Calculated properties

Formula & Case & Theory & Remark & Result \\
\hline
amorphous HfO$_2$ surface with an OH density of 6.7 nm⁻² & reaction HfCl4 → HfCl3* + Cl* at a full inhibitor layer of dichlorodimethylsilane (bound by SiMe2Cl2 + H* → SiC2H6Cl* + HCl; 3.3 per nm²), simulation cell cross-section 1.19 nm² & HSE06-D3(BJ)//r2SCAN+rVV10 & not checked against measurements; one patch of a glass that a learned potential made & energy change of reaction from isolated reactants to adsorbed products 0.32 eV \\
p(2×2) asymmetric-dimer structure of clean Si$_{0.5}$Ge$_{0.5}$(100) & reaction Si3H8 → Si2H5* + SiH3*, simulation cell cross-section 1.22 nm² & r2SCAN+rVV10 & not checked against measurements; one random arrangement of the alloy & energy change of reaction from isolated reactants to adsorbed products -2.49 eV \\
(101) face of α-cristobalite (SiO$_2$) bearing 4.9 NH$_2$ groups per square nanometer & reaction N-H* + MoOCl4 → N-MoOCl3* + HCl, simulation cell cross-section 1.63 nm² & r2SCAN+rVV10 & not checked against measurements; the slab has a lower form; the surface is metastable, as it has a lower form & ΔE$_r$ for non-interacting reactants going to non-interacting products -0.35 eV \\
bare (111) face of copper & reaction HfCl4 → HfCl3* + Cl* at a full inhibitor layer of CF3C2H4SH (bound by CF3C2H4SH → C3H4SF3* + ½ H2; 6.1 per nm²), less one molecule per cell,, simulation cell cross-section 1.48 nm² & r2SCAN+rVV10 & not checked against measurements; the inhibitors move aside, over an unknown barrier; the reference layer relaxed to a lower form & energy change of reaction from isolated reactants to adsorbed products 0.88 eV \\
bare TiN(100) & reaction [C2H6N]* + Ru(cymene)(chd) → [C2H6N]Ru(cymene)* + chd (Ru(cymene)(chd) = (1,3-cyclohexadiene)(p-cymene)ruthenium) at a full inhibitor layer of bis(dimethylamino)dimethylsilane (bound by SiMe2(NMe2)2 → SiC4H12N* + C2H6N*; 1.1 per nm²), 1.78 nm² cell & r2SCAN+rVV10 & not checked against measurements; a spectator ligand has slipped on or left its metal & ΔE$_r$ for non-interacting reactants going to non-interacting products 1.14 eV \\
hydroxylated m-ZrO$_2$($\bar{1}$11) surface (4.5 bridging OH/nm²) & reaction O-H* + Mo(cht)(CO)3 → O-Mo(CO)3(cht·H)* (Mo(cht)(CO)3 = tricarbonyl(cycloheptatriene)molybdenum), simulation cell cross-section 1.33 nm² & HSE06-D3(BJ)//r2SCAN+rVV10 & not checked against measurements & energy change of reaction from isolated reactants to adsorbed products -0.81 eV \\
Cu2O(100) with 5.6 bridging OH per nm² (a model of copper's native oxide), carrying the product of O-H* + CoCp2 → O-Co(C5H5)* + CpH & reaction Co(C5H5)* + H2 → CoH* + CpH, simulation cell cross-section 1.43 nm² & optB88-vdW//r2SCAN+rVV10 & not checked against measurements; its electronic state is in doubt; the precursor's own reaction is doubtful & ΔE$_r$ for non-interacting reactants going to non-interacting products 1.69 eV; energy required to desorb the gaseous product 1.89 eV \\
amorphous Si3N4 with 4.3 NH2 and 4.3 NH per nm² & reaction N-H* + Ru(tmm)(CO)3 → N-Ru(CO)3(tmm·H)* (Ru(tmm)(CO)3 = tricarbonyl(trimethylenemethane)ruthenium) at a full inhibitor layer of 1,2-ethanedithiol (bound by ethanedithiol + NH2* → C2H5S2* + NH3; 3.4 per nm²), 1.16 nm² cell & HSE06-D3(BJ)//r2SCAN+rVV10 & not checked against measurements; its edge-sharing tetrahedra may be unusually reactive; one patch of a glass that a learned potential made; the reference layer relaxed to a lower form; the slab has a lower form & energy change of reaction from isolated reactants to adsorbed products 1.40 eV \\
bare (0001) face of cobalt & reaction C4H7O* + H2O → butanal + OH* at a full inhibitor layer of butanal (bound by butanal → C4H7O* + ½ H2; 6.1 per nm²), simulation cell cross-section 1.47 nm² & RPBE//r2SCAN+rVV10 & r2SCAN+rVV10 missed its lab check on layers' densities and losses; other bonds change too & ΔE$_r$ for non-interacting reactants going to non-interacting products -0.44 eV; energy required to desorb the gaseous product -2.18 eV \\
amorphous MoO3 with 4.1 OH per nm² (a model of molybdenum's native oxide) & reaction [C5H4N]H* + HfCl4 → [C5H4N]HfCl3* + HCl at a full inhibitor layer of pyridine (bound by pyridine → C5H4N* + H*; 2.0 per nm²), less one molecule per cell,, 1.46 nm² cell & optB88-vdW//r2SCAN+rVV10 & not checked against measurements; a structure isn't fully relaxed; its electronic state is in doubt; one patch of a glass that a learned potential made & ΔE$_r$ for non-interacting reactants going to non-interacting products 0.40 eV \\
bare (0001) face of ruthenium & reaction Co(CO)3(NO) → Co(CO)3(NO)* (between the inhibitors) at a full inhibitor layer of (dimethylamino)trimethylsilane (bound by SiMe3(NMe2) → SiC5H14N* + ½ H2; 1.9 per nm²), simulation cell cross-section 1.57 nm² & r2SCAN+rVV10 & not checked against measurements; the inhibitors move aside, over an unknown barrier & energy change of reaction from isolated reactants to adsorbed products -3.63 eV \\
hydrogen-terminated 4H-SiC(0001) surface with one H bonded to each topmost Si & reaction Si-H* + Hf(NEtMe)4 → Si-NEtMe* + HfH(NEtMe)3 (Hf(NEtMe)4 = tetrakis(ethylmethylamido)hafnium), simulation cell cross-section 1.56 nm² & ωB97M-V//r2SCAN+rVV10 & not checked against measurements; on the hexagonally stacked one of this polytype's two terraces; the gaseous product is hardly bound there & energy change of reaction from isolated reactants to adsorbed products 1.46 eV \\
bare (110) face of tungsten & reaction [C6H6N]* + Hf(MeCp)2Me(OMe) → Me* + [C6H6N]Hf(MeCp)2(OMe)* (Hf(MeCp)2Me(OMe) = methoxo(methyl)bis(methylcyclopentadienyl)hafnium) at a full inhibitor layer of aniline (bound by aniline → C6H6N* + ½ H2; 2.7 per nm²), simulation cell cross-section 1.48 nm² & rev-vdW-DF2//r2SCAN+rVV10 & not checked against measurements & energy change of reaction from isolated reactants to adsorbed products -0.87 eV \\
amorphous Ta2O5 with 4.7 OH per nm², carrying the product of O-H* + Ru(acac)3 → O-Ru(acac)2* + Hacac & reaction Ru(acac)2* + H2 → RuH(acac)* + Hacac, simulation cell cross-section 1.27 nm² & optB88-vdW//r2SCAN+rVV10 & not checked against measurements; a structure isn't fully relaxed; one patch of a glass that a learned potential made; the slab has a lower form & energy change of reaction from isolated reactants to adsorbed products 0.65 eV; ΔE$_r$ for non-interacting reactants going to non-interacting products 1.38 eV \\
disordered RuO2 layer on Ru(0001), with 3.8 OH per nm² (a model of ruthenium's native oxide) & reaction O-H* + Ru(EtCp)2 → O-Ru(EtCp)* + EtCpH (Ru(EtCp)2 = bis(ethylcyclopentadienyl)ruthenium) at a full inhibitor layer of bis(dimethylamino)dimethylsilane (bound by SiMe2(NMe2)2 + H* → SiC4H12N* + C2H7N; 1.9 per nm²), 1.57 nm² cell & r2SCAN+rVV10 & not checked against measurements; one patch of a glass that a learned potential made & ΔE$_r$ for non-interacting reactants going to non-interacting products 1.15 eV \\
clean (010) surface of orthorhombic NiSi (Pnma, b < a and b < c) & reaction MoO2Cl2 → MoO2Cl* + Cl*, simulation cell cross-section 1.13 nm² & optB88-vdW//r2SCAN+rVV10 & not checked against measurements; the slab has a lower form & energy change of reaction from isolated reactants to adsorbed products -3.24 eV \\
clean (001) surface of C54-type TiSi$_2$ & reaction Ru(EtCp)(dmpd) → Ru(EtCp)* + dmpd* (Ru(EtCp)(dmpd) = (2,4-dimethylpentadienyl)(ethylcyclopentadienyl)ruthenium), simulation cell cross-section 1.57 nm² & optB88-vdW//r2SCAN+rVV10 & not checked against measurements; the slab has a lower form & energy change of reaction from isolated reactants to adsorbed products -3.34 eV \\
(2×1)-reconstructed Si(100) with each dimer capped by one NH$_2$ and one H (NH$_2$ groups all on the same side of the row) & reaction Si-H* + Ru(EtCp)2 → Si-Ru(EtCp)* + EtCpH (Ru(EtCp)2 = bis(ethylcyclopentadienyl)ruthenium) at a full inhibitor layer of butanethiol (bound by BuSH + NH2* → C4H9S* + NH3; 3.4 per nm²), less one molecule per cell,, simulation cell cross-section 1.18 nm² & rev-vdW-DF2//r2SCAN+rVV10 & not checked against measurements & energy change of reaction from isolated reactants to adsorbed products 0.21 eV \\
Mo(110)-(2×1)-O (0.5 ML, threefold hollow sites) & reaction MoCl5 → MoCl4* + Cl*, simulation cell cross-section 1.12 nm² & rev-vdW-DF2//r2SCAN+rVV10 & not checked against measurements & energy change of reaction from isolated reactants to adsorbed products -3.62 eV \\